Calculated properties

1. underdense amorphous InGaZnO4 of density 5.24 g/cm³, O atom (bonded to 1 Ga and 2 Zn; 3.25 Å from the defect) at interstitial H (charge +1; as a hydroxyl; nearest metals Ga at 2.4 Å, Zn at 2.5 Å, Ga at 2.7 Å, Ga at 3.4 Å and Zn at 3.5 Å): HSE06 on r²SCAN geometries (remark: such values missed their lab check; a learned potential made the glass) ¹⁷O QCC (C_Q) 5.26 MHz
2. amorphous In-Ga-Zn oxide (In:Ga:Zn = 3:1:2), O atom (bonded to 2 Ga and 1 Zn at 1.84 to 2.02 Å), defect-free, quenched sample 6: r2SCAN meta-GGA (remark: such values missed their lab check; a learned potential made the glass) ¹⁷O QCC (C_Q) -3.00 MHz, η_Q 0.83